[r2SCAN] Pa2C2Te (P-3m1): density = 9.95 g/cm³, energy above competing phases = -125 meV/atom, cohesive energy = 6.84 eV/atom
[r2SCAN+U] La2MnGaO6 (P21/c): density = 6.89 g/cm³, energy above competing phases = 4 meV/atom
[PBEsol+DMFT at 600 K with a fixed double counting, paramagnetic] NiPdH2 (P4/mmm), double counting: fixed, kelvin: 600: paramagnet's gap by DMFT = 0.0 eV, mass enhancement by DMFT = 1.6, electronic heat capacity coefficient γ by DMFT, per formula unit = 4.4 mJ/(mol K²), paramagnet's largest lasting local moment along one axis by DMFT = 0.1 μB, largest instantaneous local moment along one axis by DMFT = 0.98 μB
[r2SCAN+rVV10] CrF4 (Fdd2): energy of formation = -2.6 eV per atom [measured: CrF4 (phase not stated): formation enthalpy -298 kcal/mol (298 K)]
[r2SCAN] Cs4CuO4 (P-43m): largest atomic moment = 0.94 μB, magnetisation = 0.00 T, lead of parallel spins over the best other order = -3 meV per magnetic atom
[r2SCAN] Tm3SiN (Imma): energy of formation = -1.1 eV per atom
[r2SCAN+rVV10] KVO3 (Pma2): energy of formation = -2.5 eV per atom [measured: KVO3 (orthorhombic, Pbcm): formation enthalpy -1170 kJ/mol]
[r2SCAN] ZnNi(CN)2 (P-4m2): energy of formation = 0.2 eV per atom